bare Ni(111) substrate, ordered monolayer of C6H6O (R-OH → RO* + ½ H2, R = phenyl), 1-molecule cell, 3.21 molecules/nm² / optB88-vdW on rev-vdW-DF2 geometries (remark: not checked against measurements; uncertain by about 0.2 μB) / change in slab spin moment due to the molecular overlayer (ferromagnetic state) -0.4 μB per molecule